DFT results

Task: estimate the r2SCAN+D3(BJ) result for the neutral Vac_Se defect (next to 3 Cu and 1 In) in Cu2InSe2S (space group Cc) (36-atom cell, from the pure elements).
Answer: defect formation energy 2.31 eV

Q: What does r2SCAN meta-GGA give for the neutral Vac_Si defect in lanthanum copper silicide (La2CuSi) (space group R3m) (32-atom cell, from the pure elements)?
A: The defect formation energy is 2.58 eV.

Task: estimate the r2SCAN meta-GGA result for a neutral Au-on-Bi antisite in Au7Bi (space group Fm-3m) (32-atom cell, Au-rich).
Answer: defect formation energy -0.13 eV

Task: estimate the DFT (PBEsol) result for the neutral Vac_Zr defect in strontium bismuth zirconium oxide (SrBi2ZrO6) (space group R3) (40-atom cell, from the pure elements).
Answer: defect formation energy 11.71 eV

Q: What does r2SCAN+rVV10 give for a neutral O interstitial in Cs2LaLuS4 (space group P-3m1) (32-atom cell, from the pure elements)?
A: The defect formation energy is -0.96 eV.

Task: estimate the SevenNet-l3i5 (machine-learned potential) result for the neutral As_i defect in ordered In0.75Ga0.25As (space group Pm) (32-atom cell, from the pure elements).
Answer: defect formation energy 1.49 eV

Q: What does MS2 give for the neutral Mg_Al defect in magnesium aluminum boride (Mg3AlB8) (space group P6/mmm) (48-atom cell, from the pure elements) (remark: doubtful: it includes the strain energy of another functional's geometry)?
A: The defect formation energy is -0.08 eV.

Task: estimate the r2SCAN meta-GGA result for a neutral In vacancy (9-fold site) in NaInSb (space group P1) (36-atom cell, from the pure elements) (remark: doubtful).
Answer: defect formation energy 1.30 eV

Q: What does PET-MAD-S 1.6 (machine-learned potential) give for the neutral Vac_Zn defect in HfZrMoZn intermetallic (space group P4mm) (32-atom cell, from the pure elements)?
A: The defect formation energy is 1.73 eV.

Task: estimate the DFT (PBEsol) result for a neutral C interstitial in Y8GeSe3S3 (space group R-3m) (30-atom cell, from the pure elements).
Answer: defect formation energy -0.94 eV

Task: estimate the r2SCAN+rVV10 result for a neutral Mn vacancy in Ag2MnGeS4 (space group I-4) (32-atom cell, from the pure elements).
Answer: defect formation energy 3.61 eV

Q: What does PET-OMAD-S (machine-learned potential) give for the neutral Rh_Mo defect (site 1 of 2) in Mo2IrRh intermetallic (space group Pmm2) (32-atom cell, from the pure elements)?
A: The defect formation energy is 0.05 eV.